Simulation summary

Pb5Ge3O11 in P3 by r2SCAN → mean electron mass 5.90 electron masses
barium palladium arsenide (BaPd3As2) in C2/m by r2SCAN → colour CIELAB (L*) 73, colour CIELAB (a*) 2, colour CIELAB (b*) 5, colour CIELAB (C*) 6